DFT results

film of Zr2Ag on zinc oxide (10-10) by r2SCAN with HSE06 band edges (remark: this method failed its lab check) => E_c − E_F at the interface -0.35 eV, E_F − E_v at the interface 2.85 eV
hexagonal pentatitanium trisilicide (10-10)/tetragonal Ba4Sb2O (001) interface by r2SCAN+rVV10 (remark: this method failed a lab check: work of separation) => work of separation (WoS) 1.35 J/m²
chromium (110) on a niobium nitride (110) substrate by r2SCAN+rVV10 => film–substrate separation 1.65 angstrom
tetragonal silver indium selenide (103) with a cubic scandium arsenide (100) overlayer by r2SCAN+rVV10 with HSE06 band edges (remark: this method failed a lab check: a barrier's change between two metals on one substrate) => E_c − E_F at the interface 0.25 eV, E_F − E_v at the interface 0.63 eV
F as an interstitial at the interface of In0.5Al0.5As on InP(001), 1.43×10¹⁴ per cm² by r²SCAN => E(solute at interface) − E(solute in bulk InP) -0.59 eV, E(solute at interface) − E(solute in bulk In0.5Al0.5As) 0.00 eV, energy of partitioning from InP into In0.5Al0.5As -0.59 eV
P42/nmc ZrO2(100) on Fddd Sc2S3(001) by r2SCAN+rVV10 => work of separation (WoS) 1.53 J/m², minimum atom–atom distance between film and substrate 1.94 angstrom, interfacial dipole -0.95 eV
cubic lanthanum (111)/α-ThSiO4 (100) interface by r2SCAN+rVV10 => minimum atom–atom distance between film and substrate 2.68 angstrom, interfacial dipole 0.59 eV
gallium replacing germanium or silicon at the interface of CoSi2(001) on Si0.5Ge0.5(001), 0.81×10¹⁴ per cm² by r²SCAN (remark: another sort of site lies lower; an idealized interface; this method failed its lab check) => electron Schottky barrier height shift, doped minus undoped 0.07 eV
cubic Ni3Ge (110)/hexagonal niobium nitride (10-10) interface by r2SCAN+rVV10 => work of separation (WoS) 3.22 J/m², minimum atom–atom distance between film and substrate 1.89 angstrom, work function of the film minus that of the substrate -1.08 eV
orthorhombic lanthanum yttrium oxide (001)/rhombohedral boron subarsenide (10-11) heterostructure by r2SCAN+rVV10 with HSE06 band edges => valence band offset of the film with respect to the substrate -1.37 eV, conduction band offset of the film with respect to the substrate 1.59 eV
film of NiGa on indium phosphide (001) by r²SCAN => interfacial energy γ 0.80 J/m²
CoSi2(001)/Si(001) contact with a half-monolayer Co interface layer and Y dopant on the interfacial Co site, 1.69×10¹⁴ per cm² by HSE06 (remark: another sort of site lies lower; the contact is strongly strained; a lone dopant may differ; an idealized interface; the same calculation in r2SCAN failed its lab check) => E(solute at interface) − E(solute in bulk CoSi2) -3.69 eV
molybdenum (110) on a rutile-type silica (110) substrate by r2SCAN+rVV10 => film–substrate separation 1.92 angstrom
ferroelectric orthorhombic hafnium oxide (110) with an orthorhombic CaTi2O4 (001) overlayer by r2SCAN+rVV10 with HSE06 band edges (remark: this method failed a lab check: a barrier's change between two metals on one substrate) => E_c − E_F at the interface 1.39 eV, E_F − E_v at the interface 4.65 eV
largely disordered Ag3Y/hafnium oxide, with 7 O/nm² at the interface by r2SCAN with HSE06 band edges (remark: a learned potential made the glass; doubtful) => E_F − E_v at the interface 3.549 eV
crystalline Cr3Ir/hafnium oxide by r2SCAN with HSE06 band edges (remark: a learned potential made the glass; doubtful) => E_F − E_v at the interface 3.725 eV
LaAl0.75Sc0.25O3/PbZr0.25Ge0.75O3 on LaAl0.75Sc0.25O3(001) by a dielectric-dependent hybrid + spin-orbit coupling (remark: this method failed a lab check: barrier for electrons) => conduction band offset of the second layer with respect to the first layer -1.683 eV
largely disordered MgSr/alumina, with 7 O/nm² at the interface by r²SCAN (remark: a learned potential made the glass) => work function of the metal surface exposed by separating the interface 3.070 eV
1L zirconium nitride chloride/ruthenium (11-20) interface by r2SCAN+rVV10 => W_ad (unrelaxed) 0.845 J/m², vertical separation d_z at the interface 2.455 angstrom, contact work function 4.405 eV, shift of the vacuum level caused by the 2D overlayer 0.227 eV
bilayer with lead iodide on top of arsenene by r2SCAN+rVV10 => adhesion energy 9.49 meV/Å^2, interfacial distance 3.762 angstrom, interfacial dipole -0.059 eV
R-3c LaAlO3(0001) on P42/mnm TiO2(101) by r2SCAN+rVV10 with HSE06 band edges => valence band offset of the film with respect to the substrate -0.63 eV, conduction band offset of the film with respect to the substrate 1.24 eV
zinc-blende zinc telluride (100)/chalcopyrite magnesium germanium arsenide (001) heterostructure by HSE06 (remark: not checked against measurements) => valence band offset of the film with respect to the substrate 0.38 eV, conduction band offset of the film with respect to the substrate 0.90 eV
cubic rubidium hydride (100)/orthorhombic La4O4Se3 (100) heterostructure by r2SCAN+rVV10 with HSE06 band edges => valence band offset of the film with respect to the substrate 0.13 eV, conduction band offset of the film with respect to the substrate 1.81 eV
Fm-3m Al(110) on Ia-3 Gd2O3(110) by r2SCAN+rVV10 with HSE06 band edges (remark: this method failed a lab check: a barrier's change between two metals on one substrate; 4f levels left out) => E_c − E_F at the interface 0.69 eV, E_F − E_v at the interface 4.70 eV